Crystal; Symmetry; Functional; Remark; Result
Nb4RhCu; Cmmm; r2SCAN+rVV10; -; density of states within about 0.2 eV of the Fermi energy 0.946 states/eV per atom
PbCdTe2; P3m1; DFT-PBEsol; doubtful; hole eff. mass (directional harmonic avg.) 0.429 m0
Ga4Pd3AuSr2; No. 115; DFT-PBEsol; -; mean atomic volume 20.0 A^3/atom
ZnHgSeTe; No. 115; DFT-PBEsol; -; formation energy per atom -0.33 eV/atom